r²SCAN gives Ti3Fe8Al (P3m1) a ΔE_f of -0.2 eV atom⁻¹.
r²SCAN predicts that FeMo₄B₃ (I4/mcm, No. 140) has a ΔE_f of -0.4 eV atom⁻¹.
r²SCAN gives AlRu₄Ti₃ (R-3m, No. 166) a ΔE_f of -0.9 eV atom⁻¹.
r²SCAN gives ZrTa2Sn (Cmcm) a ΔE_f of -0.3 eV atom⁻¹.
r2SCAN+U predicts that InNi₂GeO₆ (P1, No. 1) has a ΔE_f of -1.5 eV atom⁻¹.
r2SCAN+rVV10 predicts that Er(IO₃)₃·2H₂O (P-1, No. 2) has a ΔE_f of -1.1 eV atom⁻¹.
r2SCAN+rVV10 predicts that OsAgRbBr₆ (C2, No. 5) has a ΔE_f of -0.6 eV atom⁻¹.
r2SCAN+rVV10 predicts that In₂CdBr₂Cl₂ (C2/m, No. 12) has a ΔE_f of -1.0 eV atom⁻¹.
r2SCAN+rVV10 gives BiTm₂Tl₃Te₆ (C2/m, No. 12) a ΔE_f of -0.9 eV atom⁻¹.
r²SCAN gives Zn₂Ni₆Sc₃ (Im-3m, No. 229) a ΔE_f of -0.5 eV atom⁻¹.
r²SCAN predicts that OsCuLaSrO₆ (P1, No. 1) has a ΔE_f of -2.2 eV atom⁻¹.
r²SCAN predicts that RuYB₂ (Pnma, No. 62) has a ΔE_f of -0.6 eV atom⁻¹.
r²SCAN gives SnIn₄Rh₅ (P4/mmm, No. 123) a ΔE_f of -0.5 eV atom⁻¹.
r²SCAN gives Ag₃As₂Se₄ (C2/c, No. 15) a ΔE_f of 0.0 eV atom⁻¹.
r²SCAN gives GaCuLa (C2/m, No. 12) a ΔE_f of -0.5 eV atom⁻¹.
r²SCAN gives GaRh₂YGe (I4mm, No. 107) a ΔE_f of -0.9 eV atom⁻¹.
r²SCAN gives SnIrV (F-43m, No. 216) a ΔE_f of -0.4 eV atom⁻¹.
r²SCAN predicts that Sn₃Rh₉Lu₃Si₂ (P-62m, No. 189) has a ΔE_f of -0.9 eV atom⁻¹.
r²SCAN gives AlY₂Ge₃ (Pnma, No. 62) a ΔE_f of -0.7 eV atom⁻¹.
r²SCAN predicts that Sn₂Co₂Y₂C (C2/m, No. 12) has a ΔE_f of -0.5 eV atom⁻¹.
r²SCAN gives InAgF₄ (Cmmm, No. 65) a ΔE_f of -2.2 eV atom⁻¹.
r2SCAN+rVV10 predicts that elpasolite ScNaCs₂Br₆ has a ΔE_f of -2.0 eV atom⁻¹.
r²SCAN gives Ga₃RuBa (Pm-3m, No. 221) a ΔE_f of -0.5 eV atom⁻¹.
r²SCAN predicts that Sc2CoNi3 (R-3m) has a ΔE_f of -0.4 eV atom⁻¹.
r2SCAN+rVV10 gives Y6PtSb2 (P-62m) a ΔE_f of -1.0 eV atom⁻¹.
r2SCAN+rVV10 predicts that KMgInAs2 (C2/m) has a ΔE_f of -0.6 eV atom⁻¹.
r²SCAN predicts that PdRh₄Mo₅ (P4/mmm, No. 123) has a ΔE_f of -0.1 eV atom⁻¹.
r²SCAN gives Cs₂HgC₂O₆ (C2/m, No. 12) a ΔE_f of -1.5 eV atom⁻¹.
r²SCAN gives MnCaBaS₃ (Pnma, No. 62) a ΔE_f of -2.0 eV atom⁻¹.
r²SCAN gives IrRu₂Ni₂ (P2₁/m, No. 11) a ΔE_f of 0.1 eV atom⁻¹.
r²SCAN gives Ga₂Ir₂Ca (P4/nmm, No. 129) a ΔE_f of -0.7 eV atom⁻¹.
r²SCAN gives AlAcF₆ (R-3m, No. 166) a ΔE_f of -4.2 eV atom⁻¹.